Calculated properties

Task: estimate the r²SCAN+SOC result for Hf3TaAu8 (Immm).
Answer: density of states within about 0.4 eV of the Fermi energy 0.370 states/eV per atom

Q: What does DFT (PBEsol) give for Cd5Hg2Te7 (R3m) (-1.5% biaxial strain in the (0001) plane)?
A: The atomic volume is 33.7 Å3/atom.